DFT results

[HSE06] Ge, substitutional Ag dopant, at the measured lattice, charge -2, spin 1/2, about Cs symmetry, nucleus: Ge with 4 Ge at 2.44 to 2.46 Å, 2.44 Å from the atom with the most spin, mean of 2 alike (remark: probably depends on the cell's size; sensitive to the k-mesh; the isotropic part lacks core polarization): principal ⁷³Ge hyperfine value (smallest in size) = -4.17 MHz, principal ⁷³Ge hyperfine value (middle in size) = -4.76 MHz, principal ⁷³Ge hyperfine value (largest in size) = -8.93 MHz